Calculated properties

| compound | symmetry | method | volume [Å³ per atom] |
|---|---|---|---|
| Y-Ga-Sn compound YGaSn | P6̄2m, no. 189 | PET-OMAD-S (machine-learned potential) | 22.7 |